Simulation summary

Y2FeN3 (space group Immm, no. 71); r2SCAN; magnetization M 0.0 Bohr magnetons per atom
NiMn2VO6 (space group P1, no. 1), element: V; PBEsol+U+V (U and V by linear response); PBEsol+U+V band gap 1.34 eV